DFT results

| crystal | space group | system | method | result |
|---|---|---|---|---|
| ZnIn2SnO6 | R3 | - | r2SCAN | vibrational free energy at 50 K 62 meV per atom; vibrational free energy at 100 K 60 meV per atom; vibrational free energy at 200 K 51 meV per atom; vibrational free energy at 298 K 33 meV per atom; vibrational free energy at 600 K -56 meV per atom; vibrational free energy at 1000 K -232 meV per atom |
| SrCa2O3 | #164 | - | r2SCAN | vibrational free energy at 50 K 50 meV per atom; vibrational free energy at 100 K 48 meV per atom; vibrational free energy at 200 K 38 meV per atom; vibrational free energy at 298 K 19 meV per atom; vibrational free energy at 600 K -79 meV per atom; vibrational free energy at 1000 K -266 meV per atom |
| ZnAlF5 | #71 | n-type carriers | r2SCAN + spin-orbit coupling | thermopower at 300 K for a doping level of 1e+18 cm⁻³ -420 uV/K; thermopower at 300 K for a doping level of 1e+19 cm⁻³ -228 uV/K; thermopower at 300 K for a doping level of 1e+20 cm⁻³ -77 uV/K |
| LaAg2BiS4 | P2/m | holes | HSE06 + spin-orbit coupling | maximum power factor divided by relaxation time at 300 K 26 ×10¹⁰ W/(m K² s); maximum power factor divided by relaxation time at 600 K 61 ×10¹⁰ W/(m K² s); maximum power factor divided by relaxation time at 900 K 86 ×10¹⁰ W/(m K² s) |
| BaC2O4·2H2O | P21/c | - | r2SCAN+rVV10 | mean phonon frequency ⟨ω⟩ for Ba atoms 100 cm^-1; mean phonon frequency ⟨ω⟩ for H atoms 1696 cm^-1; mean phonon frequency ⟨ω⟩ for C atoms 961 cm^-1; mean phonon frequency ⟨ω⟩ for O atoms 451 cm^-1 |
| BiMnO(AsO4) | #2 | - | r2SCAN+U | vibrational free energy at 50 K 64 meV per atom; vibrational free energy at 100 K 62 meV per atom; vibrational free energy at 200 K 50 meV per atom; vibrational free energy at 298 K 31 meV per atom; vibrational free energy at 600 K -65 meV per atom; vibrational free energy at 1000 K -247 meV per atom |
| Sr7Zr(BO3)6 | #148 | T/K = 300 | r2SCAN | 50% thermal conductivity accumulation frequency at 100 nm grain size 46 cm^-1; 90% thermal conductivity accumulation frequency at 100 nm grain size 194 cm^-1 |
| Y2CuP2O | #12 | T/K = 600 | r2SCAN | a-axis κ_ph within one 100 nm crystallite 1.2 W/(m·K); b-axis lattice thermal conductivity of a single 100 nm grain 1.8 W/(m·K); c-axis κ_ph within one 100 nm crystallite 1.2 W/(m·K) |